{"compound": "ordered In₀.₅Al₀.₅O", "space_group": "P4/mmm", "method": "LDA", "density of states within about 0.2 eV of the Fermi level [states/eV per atom]": 0.229, "mean Fermi velocity [10⁵ m/s]": 3.177}
{"compound": "Ag₄PdNiSn₂", "space_group": "Pm", "system": "(001) plane strained biaxially by -2%", "method": "PBE+rVV10L", "density of states within about 0.2 eV of the Fermi level [states/eV per atom]": 0.405}
{"compound": "LaPd₂", "space_group": "P6/mmm", "method": "PBEsol", "density of states within about 0.2 eV of the Fermi level [states/eV per atom]": 0.615, "mean Fermi velocity [10⁵ m/s]": 4.151}
{"compound": "CoCu", "space_group": "P63/mmc", "method": "PBEsol", "density of states within about 0.2 eV of the Fermi level [states/eV per atom]": 0.996, "mean Fermi velocity [10⁵ m/s]": 3.264, "spin polarisation near the Fermi level [%]": -66.65, "largest spin moment on one atom [μB]": 1.617}
{"compound": "MoVS₄", "system": "free-standing 2D crystal", "method": "PW91", "density of states within about 0.2 eV of the Fermi level [states/eV per atom]": 0.525}
{"compound": "MoN", "space_group": "P6₃/mmc", "system": "(0001) plane strained biaxially by +3%", "method": "AM05", "density of states within about 0.2 eV of the Fermi level [states/eV per atom]": 0.432}
{"compound": "Mo", "space_group": "P6₃/mmc", "method": "PBEsol", "density of states within about 0.2 eV of the Fermi level [states/eV per atom]": 1.309, "mean Fermi velocity [10⁵ m/s]": 5.202}
{"compound": "Hf₃NbC₂N₂", "space_group": "Cm", "system": "uniaxial strain ∥ [001]: -4.5%", "method": "PBE", "density of states within about 0.2 eV of the Fermi level [states/eV per atom]": 0.287, "energy relative to the unstrained cell [meV/atom]": 33.28, "uniaxial stress, positive in tension [GPa]": -20.14}